[r²SCAN] ordered Sc3SiTe0.5Se1.5 (C2/m): electrons per atom (filled shells, Te 5p) = 4.6, band centre from the Fermi level (filled shells, Te 5p) = -4.23 eV, electrons per atom (filled shells, Se 4p) = 4.8, band centre from the Fermi level (filled shells, Se 4p) = -4.61 eV
[r2SCAN+rVV10] Ba2BiTaS6 (C2/m): electrons per atom (filled shells, S 3p) = 4.9, band centre from the valence band top (filled shells, S 3p) = -2.02 eV
[r2SCAN+U] YMoO4 (C2/c): electrons per atom (filled shells, Y 4d) = 1.1, band centre from the valence band top (filled shells, Y 4d) = -4.60 eV, electrons per atom (filled shells, Mo 4d) = 3.5, band centre from the valence band top (filled shells, Mo 4d) = -4.99 eV, electrons per atom (filled shells, O 2p) = 4.9, band centre from the valence band top (filled shells, O 2p) = -3.98 eV
[r²SCAN] LaPd2In4 (Pnma): electrons per atom (filled shells, La 5d) = 2.3, band centre from the Fermi level (filled shells, La 5d) = -2.33 eV, electrons per atom (filled shells, La 4f) = 0.2, band centre from the Fermi level (filled shells, La 4f) = -1.50 eV, electrons per atom (filled shells, Pd 4d) = 9.3, band centre from the Fermi level (filled shells, Pd 4d) = -3.20 eV
[r²SCAN] V2WAl (Ama2): electrons per atom (filled shells, V 3d) = 3.9, band centre from the Fermi level (filled shells, V 3d) = -1.49 eV, electrons per atom (filled shells, W 5d) = 5.2, band centre from the Fermi level (filled shells, W 5d) = -2.22 eV, electrons per atom (filled shells, Al 3p) = 2.5, band centre from the Fermi level (filled shells, Al 3p) = -2.84 eV
[r²SCAN] Pd8GaAl2 (Immm): electrons per atom (filled shells, Al 3p) = 2.0, band centre from the Fermi level (filled shells, Al 3p) = -3.66 eV
[r²SCAN] CeMnH5 (Cmcm): electrons per atom (filled shells, H 1s) = 1.1, band centre from the Fermi level (filled shells, H 1s) = -4.69 eV
[r²SCAN] NiPdIn4 (I4/mcm): electrons per atom (filled shells, Ni 3d) = 9.0, band centre from the Fermi level (filled shells, Ni 3d) = -1.85 eV, electrons per atom (filled shells, Pd 4d) = 9.3, band centre from the Fermi level (filled shells, Pd 4d) = -3.47 eV, electrons per atom (filled shells, In 5s) = 1.1, band centre from the Fermi level (filled shells, In 5s) = -5.57 eV
[r2SCAN+U] K2LiPuBr6 (P2_1/c): electrons per atom (filled shells, K 3p) = 6.0, band centre from the valence band top (filled shells, K 3p) = -12.72 eV, electrons per atom (filled shells, Pu 6d) = 1.9, electrons per atom (filled shells, Pu 5f) = 5.3, band centre from the valence band top (filled shells, Pu 5f) = -0.56 eV, electrons per atom (filled shells, Br 4p) = 5.5
[r²SCAN] In2Sn5 (Immm): electrons per atom (filled shells, In 5s) = 1.3, band centre from the Fermi level (filled shells, In 5s) = -4.80 eV, electrons per atom (filled shells, In 5p) = 1.7, band centre from the Fermi level (filled shells, In 5p) = -3.73 eV, electrons per atom (filled shells, Sn 5s) = 1.6, band centre from the Fermi level (filled shells, Sn 5s) = -6.61 eV
[r²SCAN] Y2Cu2Se (R-3m): electrons per atom (filled shells, Y 4d) = 2.1, band centre from the Fermi level (filled shells, Y 4d) = -2.81 eV, electrons per atom (filled shells, Cu 3d) = 9.7, band centre from the Fermi level (filled shells, Cu 3d) = -3.42 eV, electrons per atom (filled shells, Se 4p) = 4.7, band centre from the Fermi level (filled shells, Se 4p) = -4.46 eV
[r2SCAN+rVV10] Lu6CoBr10 (P-1): electrons per atom (filled shells, Lu 5d) = 1.9, band centre from the valence band top (filled shells, Lu 5d) = -3.23 eV, electrons per atom (filled shells, Lu 4f) = 14, band centre from the valence band top (filled shells, Lu 4f) = -5.53 eV, electrons per atom (filled shells, Co 3d) = 7.8, band centre from the valence band top (filled shells, Co 3d) = -1.86 eV
[r2SCAN+rVV10] Ni5SbTe2 (I4/mmm): electrons per atom (filled shells, Ni 3d) = 8.9, band centre from the Fermi level (filled shells, Ni 3d) = -2.12 eV, electrons per atom (filled shells, Sb 5s) = 1.6, band centre from the Fermi level (filled shells, Sb 5s) = -11.26 eV, electrons per atom (filled shells, Sb 5p) = 3.6, band centre from the Fermi level (filled shells, Sb 5p) = -5.48 eV
[r²SCAN] La2Al4O9 (Pbam): electrons per atom (filled shells, O 2p) = 5.0, band centre from the valence band top (filled shells, O 2p) = -2.18 eV
[r²SCAN] La3Ti2O4N3 (I-4m2): electrons per atom (filled shells, O 2p) = 4.8, band centre from the valence band top (filled shells, O 2p) = -3.29 eV, electrons per atom (filled shells, N 2p) = 4.1, band centre from the valence band top (filled shells, N 2p) = -2.00 eV
[r²SCAN] Ba2PdCuSn4 (Amm2): electrons per atom (filled shells, Ba 5p) = 6.0, band centre from the Fermi level (filled shells, Ba 5p) = -13.52 eV, electrons per atom (filled shells, Pd 4d) = 9.4, band centre from the Fermi level (filled shells, Pd 4d) = -3.11 eV, electrons per atom (filled shells, Cu 3d) = 9.8, band centre from the Fermi level (filled shells, Cu 3d) = -3.02 eV
[r2SCAN+rVV10] Cs2Tl2Te2Se (C2/m): electrons per atom (filled shells, Cs 5p) = 6.0, band centre from the Fermi level (filled shells, Cs 5p) = -8.86 eV, electrons per atom (filled shells, Tl 6s) = 1.6, band centre from the Fermi level (filled shells, Tl 6s) = -5.47 eV, electrons per atom (filled shells, Tl 6p) = 1.4, electrons per atom (filled shells, Te 5s) = 1.8
[r2SCAN+rVV10] YbCmTe3 (Cmcm): electrons per atom (filled shells, Yb 5d) = 1.9, electrons per atom (filled shells, Yb 4f) = 13.5, band centre from the Fermi level (filled shells, Yb 4f) = -1.02 eV, electrons per atom (filled shells, Cm 6d) = 2.0, electrons per atom (filled shells, Cm 5f) = 7.1, band centre from the Fermi level (filled shells, Cm 5f) = -3.32 eV
[r²SCAN] SrLaON (P4/mmm): electrons per atom (filled shells, La 5d) = 1.5, band centre from the valence band top (filled shells, La 5d) = -2.17 eV, electrons per atom (filled shells, La 4f) = 0.2, band centre from the valence band top (filled shells, La 4f) = -1.58 eV, electrons per atom (filled shells, O 2p) = 5.2, band centre from the valence band top (filled shells, O 2p) = -3.06 eV
[r2SCAN+U+rVV10] CsTlFe2Cl8 (C2/m): electrons per atom (filled shells, Cs 5p) = 6.0, band centre from the valence band top (filled shells, Cs 5p) = -6.11 eV, electrons per atom (filled shells, Tl 6s) = 2.0, band centre from the valence band top (filled shells, Tl 6s) = -2.56 eV, electrons per atom (filled shells, Tl 6p) = 0.7, electrons per atom (filled shells, Fe 3d) = 5.8
[r²SCAN] Sr4Nb5O15 (C2/m): electrons per atom (filled shells, Nb 4d) = 2.8, band centre from the Fermi level (filled shells, Nb 4d) = -5.97 eV, electrons per atom (filled shells, O 2p) = 5.0, band centre from the Fermi level (filled shells, O 2p) = -5.61 eV
[r²SCAN] Ca5La (Amm2): electrons per atom (filled shells, La 5d) = 2.8, band centre from the Fermi level (filled shells, La 5d) = -0.77 eV, electrons per atom (filled shells, La 4f) = 0.1, band centre from the Fermi level (filled shells, La 4f) = -0.57 eV
[r2SCAN+rVV10] C16H12O3 (P2_1): electrons per atom (filled shells, C 2p) = 2.7, band centre from the valence band top (filled shells, C 2p) = -4.86 eV, electrons per atom (filled shells, H 1s) = 0.7, band centre from the valence band top (filled shells, H 1s) = -5.30 eV, electrons per atom (filled shells, O 2p) = 4.4, band centre from the valence band top (filled shells, O 2p) = -3.49 eV
[r2SCAN+rVV10] RaPb2Br6 (P-31m): electrons per atom (filled shells, Pb 6s) = 2.0, band centre from the valence band top (filled shells, Pb 6s) = -6.18 eV, electrons per atom (filled shells, Pb 6p) = 1.3, electrons per atom (filled shells, Br 4p) = 5.5, band centre from the valence band top (filled shells, Br 4p) = -1.47 eV
[r2SCAN+rVV10] C16H11N5O7 (P-1): electrons per atom (filled shells, N 2p) = 2.5, band centre from the valence band top (filled shells, N 2p) = -6.55 eV
[r²SCAN] Ba4Al3Si (Pmm2): electrons per atom (filled shells, Ba 5p) = 6.0, band centre from the Fermi level (filled shells, Ba 5p) = -14.11 eV, electrons per atom (filled shells, Al 3p) = 2.8, band centre from the Fermi level (filled shells, Al 3p) = -1.52 eV, electrons per atom (filled shells, Si 3p) = 3.8, band centre from the Fermi level (filled shells, Si 3p) = -1.64 eV
[r²SCAN] TiMnIr2 (Fm-3m): electrons per atom (filled shells, Ti 3d) = 2.8, band centre from the Fermi level (filled shells, Ti 3d) = -3.24 eV, electrons per atom (filled shells, Mn 3d) = 5.5, band centre from the Fermi level (filled shells, Mn 3d) = -3.14 eV, electrons per atom (filled shells, Ir 5d) = 8.1, band centre from the Fermi level (filled shells, Ir 5d) = -3.61 eV
[r²SCAN] Ag2Au5Zn3 (C2/c): electrons per atom (filled shells, Ag 4d) = 9.9, band centre from the Fermi level (filled shells, Ag 4d) = -4.64 eV, electrons per atom (filled shells, Au 5d) = 9.8, band centre from the Fermi level (filled shells, Au 5d) = -4.69 eV, electrons per atom (filled shells, Zn 3d) = 10, band centre from the Fermi level (filled shells, Zn 3d) = -7.63 eV
[r2SCAN+rVV10] K2SeI2Br4 (I4/m): electrons per atom (filled shells, K 3p) = 6.0, band centre from the valence band top (filled shells, K 3p) = -12.44 eV, electrons per atom (filled shells, Se 4p) = 3.3, electrons per atom (filled shells, I 5p) = 5.3, band centre from the valence band top (filled shells, I 5p) = -1.04 eV, electrons per atom (filled shells, Br 4p) = 5.4
[r2SCAN+rVV10] K2AuTlO (P21/m): electrons per atom (filled shells, K 3p) = 5.9, band centre from the valence band top (filled shells, K 3p) = -14.10 eV, electrons per atom (filled shells, Au 5d) = 9.8, band centre from the valence band top (filled shells, Au 5d) = -3.50 eV, electrons per atom (filled shells, Tl 6s) = 1.5, band centre from the valence band top (filled shells, Tl 6s) = -5.53 eV
[r²SCAN] NiPdPtAl (Pmmm): electrons per atom (filled shells, Al 3p) = 2.1, band centre from the Fermi level (filled shells, Al 3p) = -4.53 eV
[r2SCAN+rVV10] C8H8N2S2 (P2_1/c): electrons per atom (filled shells, C 2p) = 2.7, band centre from the valence band top (filled shells, C 2p) = -5.37 eV, electrons per atom (filled shells, H 1s) = 0.6, band centre from the valence band top (filled shells, H 1s) = -7.02 eV, electrons per atom (filled shells, N 2p) = 4.0, band centre from the valence band top (filled shells, N 2p) = -6.32 eV